[GGA-PBEsol] La5YO9 (Cm), neutral O vacancy (site 9 of 9), 30-atom cell: mean outward shift of the defect site's first shell of neighbours = 0.011 Å, largest shift of a host atom = 0.073 Å
[GGA-PBEsol] SnGe7Si4 (P3m1), V_Si^{0} defect (site 4 of 4), 36 atoms per supercell: mean outward shift of the defect site's first shell of neighbours = -0.397 Å, largest shift of a host atom = 0.826 Å
[r²SCAN] A15 trivanadium silicide, v_Si^{0} defect, 32 atoms per supercell: mean outward shift of the defect site's first shell of neighbours = 0.040 Å, largest shift of a host atom = 0.050 Å
[rev-vdW-DF2] HfPtSe4 (P-3m1), neutral Pt vacancy, 24-atom cell: mean outward shift of the defect site's first shell of neighbours = -0.137 Å, largest shift of a host atom = 0.764 Å
[GGA-PBE] BaTiO3 (C2221), neutral Ti-on-Ba antisite (site 1 of 2), 30-atom cell: mean outward shift of the defect site's first shell of neighbours = -0.085 Å, largest shift of a host atom = 1.110 Å
[GGA-PBEsol] beta-Ge3N4 (P63/m), neutral Ge vacancy, 28-atom cell: mean outward shift of the defect site's first shell of neighbours = 0.013 Å, largest shift of a host atom = 0.279 Å
[GGA-PBEsol] Cd3SSe2 (P3m1), V_Se^{0} defect (site 4 of 4), 36 atoms per supercell: mean outward shift of the defect site's first shell of neighbours = -0.511 Å, largest shift of a host atom = 0.620 Å
[GGA-PBE] AlGaNAs (R3m), V_Al^{0} defect, 28 atoms per supercell: mean outward shift of the defect site's first shell of neighbours = 0.558 Å, largest shift of a host atom = 0.564 Å
[GGA-PBEsol] NiCoSi4 (P4/mmm), Co_Si^{0} defect, 24 atoms per supercell: mean outward shift of the defect site's first shell of neighbours = -0.014 Å, largest shift of a host atom = 0.048 Å
[PBE+D3(BJ)] ordered GaSe0.875S0.125 (P3m1), V_Se^{0} defect (site 2 of 7), 48 atoms per supercell: mean outward shift of the defect site's first shell of neighbours = -0.382 Å, largest shift of a host atom = 0.384 Å
[r²SCAN] ZnScInO4 (R3m), Sc_Zn^{0} defect, 28 atoms per supercell: mean outward shift of the defect site's first shell of neighbours = -0.002 Å, largest shift of a host atom = 0.216 Å
[GGA-PBEsol] CrAsBr (R3m), neutral As-on-Br antisite (site 1 of 2), 24-atom cell: mean outward shift of the defect site's first shell of neighbours = -0.225 Å, largest shift of a host atom = 0.228 Å
[r²SCAN] CsCl-type AuZn, V_Au^{0} defect, 32 atoms per supercell: mean outward shift of the defect site's first shell of neighbours = -0.078 Å, largest shift of a host atom = 0.078 Å
[r2SCAN+D3(BJ)] ordered W0.5Mo0.5S2 (Pmma), V_W^{0} defect, 24 atoms per supercell: mean outward shift of the defect site's first shell of neighbours = 0.004 Å, largest shift of a host atom = 0.065 Å
[r²SCAN] spinel Cr2ZnSe4, V_Cr^{0} defect, 28 atoms per supercell: mean outward shift of the defect site's first shell of neighbours = 0.040 Å, largest shift of a host atom = 0.102 Å
[GGA-PBEsol] AlGa3N3As (P3m1), Al_Ga^{0} defect (site 1 of 6), 48 atoms per supercell: mean outward shift of the defect site's first shell of neighbours = -0.056 Å, largest shift of a host atom = 0.060 Å
[GGA-PBEsol] CaZnO2 (P3m1), neutral Zn-on-Ca antisite (site 1 of 3), 36-atom cell: mean outward shift of the defect site's first shell of neighbours = -0.191 Å, largest shift of a host atom = 0.264 Å
[GGA-PBEsol] BeNaSb (P6_3/mmc), Sb_Be^{0} defect, 24-atom simulation cell, -1.6% equibiaxial strain parallel to (0001): mean outward shift of the defect site's first shell of neighbours = 0.204 Å, largest shift of a host atom = 0.366 Å
[GGA-PBEsol] Ta2ScLuO8 (P2), V_Ta^{0} defect (site 1 of 2), 24 atoms per supercell: mean outward shift of the defect site's first shell of neighbours = 0.283 Å, largest shift of a host atom = 0.563 Å
[GGA-PBEsol] Ge2BiSbTe5 (Cm), V_Te^{0} defect (site 2 of 5), 36 atoms per supercell: mean outward shift of the defect site's first shell of neighbours = -0.091 Å, largest shift of a host atom = 0.440 Å
[GGA-PBEsol] ZnMnTe2 (R3m), V_Te^{0} defect (next to 3 Mn and 1 Zn), 28 atoms per supercell (remark: not the ground state): mean outward shift of the defect site's first shell of neighbours = -0.594 Å, largest shift of a host atom = 1.039 Å
[GGA-PBEsol] InGaAl2Se6 (P1), neutral Se vacancy (site 2 of 6), 30-atom cell: mean outward shift of the defect site's first shell of neighbours = -0.498 Å, largest shift of a host atom = 0.601 Å
[PBE+D3(BJ)] TaMoS4 (P-6m2), neutral S vacancy (next to 3 Mo), 24-atom cell: mean outward shift of the defect site's first shell of neighbours = -0.018 Å, largest shift of a host atom = 0.058 Å
[r²SCAN] AlCuNi (P3m1), Ni_Al^{0} defect, 27 atoms per supercell: mean outward shift of the defect site's first shell of neighbours = -0.026 Å, largest shift of a host atom = 0.072 Å